First-principles data

According to r2SCAN, Ca₂TiO(PO₄)₂ (Cc) has a 46 component of the elastic stiffness tensor in Voigt notation of 7.3 GPa.